{"compound": "Li2TiN2", "space_group": "P-3m1", "method": "r²SCAN", "formation enthalpy [eV per atom]": -1.23}